Computed values

Task: estimate the PBE result for WMoN2 (P3m1).
Answer: lowest ω_opt(Γ) (< 0 if imaginary) 94.56 1/cm

Task: estimate the optB88-vdW result for tetragonal MoCrAl (I4mm, No. 107).
Answer: electronic density of states near the Fermi level (within about 0.2 eV) 0.882 states/eV per atom and ⟨vF⟩ 2.822 10⁵ m/s